Calculated properties

When an orthorhombic (Pca2_1) Hf0.5Zr0.5O2(001) ferroelectric capacitor with Mo(110) electrodes at zero bias (8 cation monolayers, ordered alloy, bcc Mo electrodes strained to the film's in-plane lattice, abrupt single-domain, P up relative to a cubic fluorite reference, one O added between cation planes 1 and 2 numbered from the bottom, 1 per 79 Å², neutral supercell) is calculated with r2SCAN+rVV10 (remark: not checked against measurements; the defect may be spread over several sites), the closest O–Zr separation for the added O after ionic relaxation is 2.19 Å, the distance from the added O to the nearest O (after relaxation) is 2.34 Å and the closest O–Hf separation for the added O after ionic relaxation is 2.03 Å.